First-principles data

Task: estimate the HSE result for a (010)-oriented surface of ZnMg<sub>2</sub>SeS<sub>2</sub> in Cmc2<sub>1</sub> (top layer ZnMg2SeS2, then ZnMg2SeS2, from the bulk band edges).
Answer: ionization energy 6.89 eV

Task: estimate the HSE result for a (10-12)-oriented surface of Zn<sub>2</sub>SrAs<sub>2</sub> in P-3m1 (top layer As, then Zn, from the bulk band edges).
Answer: ionization energy 4.46 eV

Task: estimate the HSE result for a (100)-oriented surface of cubic Sn<sub>2</sub>K<sub>2</sub>O<sub>3</sub> (top layer a half-occupied layer of K<sub>4</sub>O<sub>2</sub>, then O, from the bulk band edges) (remark: The ionisation energy lies outside the usual range, so it may be wrong).
Answer: ionization energy 1.42 eV

Task: estimate the r2SCAN+rVV10 result for a (110)-oriented surface of downeyite (selenious anhydride) (top layer a half-occupied layer of O, then Se, from the bulk band edges).
Answer: ionization energy 7.76 eV

Task: estimate the HSE result for a (001)-oriented surface of Ir<sub>6</sub>Ba<sub>7</sub>O<sub>19</sub> in C2/m (top layer Ba, then O, from the bulk band edges).
Answer: ionization energy 3.44 eV

Q: What does r²SCAN give for the (001) surface of ScNbCo2Bi2 in Pmn21 (ending in Co over ScBi, from the bulk band edges)?
A: The ionization energy is 4.06 eV.

Task: estimate the HSE result for a (010)-oriented surface of BaUO<sub>4</sub> (barium monouranate) in Pbcm (top layer a half-occupied layer of O, then Ba, from the bulk band edges).
Answer: ionization energy 5.79 eV

Task: estimate the r2SCAN+rVV10 result for a (010)-oriented surface of GaMgAgSe<sub>3</sub> in Cm (top layer GaMgAgSe3, then GaMgAgSe3, from the bulk band edges).
Answer: ionization energy 5.34 eV